First-principles data

We ran DFT-r2SCAN on As4 Ga2 Mg1 Si1 (I-42m, no. 121) (at 300 K) and found that its frequency ω at which the normalized cumulative κ_L reaches 50% is 48 cm-1 and its frequency ω at which the normalized cumulative κ_L reaches 90% is 108 cm-1.